DFT results

Crystal; Space group; System; Method; Elastic strain energy [meV/atom]; Average in-plane stress (tensile positive) [GPa]
W2NbTa; Pmmm; biaxial ε∥ = +1.5%, (001) plane; SevenNet-0 (machine-learned potential); 5.163; 3.177